Computed values

green phase CuY2BaO5; r2SCAN shifted to the HSE06 gap; refractive index at 589 nm (along a) 2.07; refractive index at 589 nm (along b) 2.06; refractive index at 589 nm (along c) 1.98
Fr2RbNiF6 (I4/mmm); r2SCAN+U shifted to the HSE06 gap; refractive index at 589 nm (across c) 1.63; refractive index at 589 nm (along c) 1.56